First-principles data

- hydroxylated α-cristobalite SiO₂(101) (single silanols, 4.9 OH/nm²), band of the Si-O stretch of O bonded to Si and Zn (mixed with the Zn-O stretch of O bonded to Si and Zn; one mode per cell) at the reacting site before the step Zn-O-H* + Hf(NMe2)4 → Zn-O-Hf(NMe2)3* + HNMe2 (earlier: ZnMe2 binds at O-H and loses Me as CH4, then H2O replaces the grafted group's Me with OH, releasing CH4), 1.6 nm² supercell: rev-vdW-DF2 average length of the stretching bonds 1.600 Å